Simulation summary

Formula	Space group	System	Theory	Remark	Result
Ca₂Rh₃Zn	R3̄m	-	PET-MAD-S 1.6 (machine-learned potential)	-	softest optical mode frequency at q = 0 (negative if unstable) 110.4 1/cm
Ba₂RuHgN	P4/mmm	-	SevenNet-0 (machine-learned potential)	without LO-TO splitting	highest optical phonon frequency at Γ 445 1/cm
Ti₂Cr	I4/mmm	+1.5% isotropic strain within the (001) plane	DFT-HSE06	-	mean density of states in a window of roughly ±0.2 eV centred on EF 0.882 states/eV per atom; mean Fermi velocity ⟨vF⟩ 4.038 10⁵ m/s
Cs₂BiSbO₄	C2	-	DFT (LDA)	-	calculated Eg^dir 2.218 eV
CaLa₂RhO₆	R3̄	(0001) biaxial strain, ε∥ = -2.25%, ε⊥ = 0	DFT-PBEsol	doubtful: the average over energy may be far from the value at the Fermi level itself, and can even change the other way	mean density of states in a window of roughly ±0.2 eV centred on EF 0.515 states/eV per atom
LaZrAs₂	R3̄m	-	SevenNet-l3i5 (machine-learned potential)	-	modulus of rigidity (Hill average) 40.37 GPa; Young's modulus (Voigt–Reuss–Hill average) 105.1 GPa; c11 134.6 GPa; c12 49.58 GPa; c13 73.95 GPa; c33 133.8 GPa
ZrTe (zirconium monotelluride)	I4₁md	-	RPA@r²SCAN	-	E_form -1.05 eV per atom
K2CuAuF6	I4/mmm	-	DFT-PBEsol	-	E_form -1.87 eV per atom